With BKS (force field), we obtain for stishovite (SiO2) (P42/mnm) (-1.2% uniaxial strain along [110]) an energy relative to the unstrained cell of 2.228 meV/atom and a uniaxial stress, positive in tension of -7.919 GPa. With PET-OMAD-S (machine-learned potential), we obtain for a 2D sheet of MoTe2 (-0.75% in-plane uniaxial strain perpendicular to the shortest lattice vector) an energy relative to the unstrained cell of 0.566 meV/atom and a uniaxial stress, positive in tension of -0.676 N/m. With rigid-ion Morse (force field), we obtain for ordered MgSi0.5Ge0.5O3 (No. 8) (+1.12% [010]/[100] shear strain) an energy relative to the unstrained cell of -10.43 meV/atom and a shear stress of 1.328 GPa. With Stillinger-Weber (force field), we obtain for a 2D sheet of ordered W0.5Mo0.5S2 (under an in-plane biaxial strain of -1.5%) an energy relative to the unstrained cell of 5.984 meV/atom and a mean in-plane stress, positive in tension of -2.353 N/m.